DFT results

gaseous Mo(CO)6, name: hexacarbonylmolybdenum / PBE0-D3(BJ)//ωB97X-D3(BJ) / adiabatic electron affinity E_ea 0.60 eV
monoclinic zirconia in P21/c, In at the Zr position, charge 0, spin 1/2, about C1 symmetry, nucleus: O with 3 Zr at 2.18 to 2.30 Å and 1 In at 2.20 Å, 2.63 Å from the atom with the most spin / r²SCAN on HSE06 geometries (remark: a lower, rearranged state exists) / ¹⁷O C_Q -1.42 MHz / integrated spin magnetization in the atom's Voronoi volume 0.025 electrons